* TaN (tantalum mononitride) (P-62m), P bound to the Ta vacancy, most stable of the nonequivalent Ta vacancy sites: PBEsol on rescaled r2SCAN geometries (remark: not checked against measurements; the small cell strains the interstitial, raising its energy; includes the vacancy's move to another kind of site) common logarithm of the vacancy content per matrix atom that puts half of the P in P–vacancy complexes at 100 °C -56.9, common logarithm of the vacancy content per matrix atom that puts half of the P in P–vacancy complexes at 400 °C -31.5, common logarithm of the vacancy content per matrix atom that puts half of the P in P–vacancy complexes at 800 °C -19.8